Computed values

dehydrated amorphous SiO2 with 1.4 free OH groups per nm² and strained, exposed Si atoms, reaction RuO4 → RuO3* + O* (opening one of the surface's Si-O bonds), A = 1.45 nm², P = 10 Pa / transition-state theory on HSE06-D3(BJ)//r²SCAN+rVV10 (remark: r2SCAN+rVV10 missed its lab check on sticking probabilities; a higher saddle may lie on the way; an unconfirmed saddle; one patch of a glass that a learned potential made; the product can fall back, so it assumes a further step that takes 1 s; the slab has a lower form; with estimated vibrations) / log10 of the net rate per site in s⁻¹, ignoring competing reactions (150 °C): -0.1 / log10 of the net rate per site in s⁻¹, ignoring competing reactions (250 °C): -2.6 / log10 of the net rate per site in s⁻¹, ignoring competing reactions (350 °C): -4.3 / log10 of the net rate per site in s⁻¹, ignoring competing reactions (450 °C): -5.4